Calculated properties

Task: estimate the DFT-r2SCAN result for KPdRuF7 (space group C2/c, no. 15).
Answer: volume 16 Å³/atom

Task: estimate the PBE+U+D3 result for NiVCl6 (space group R3, no. 146).
Answer: electronic permittivity 4.59, lowest optical vibration at Γ 84 cm⁻¹ and highest vibration at Γ, with the longitudinal shift 380 cm⁻¹

Task: estimate the DFT-r2SCAN result for TiAsSe (space group Immm).
Answer: calculated band gap 0.0 eV

Task: estimate the DFT-PBE result for Cs2Au3O2Cl (space group R-3m, no. 166).
Answer: net magnetic moment 0.0 μB/atom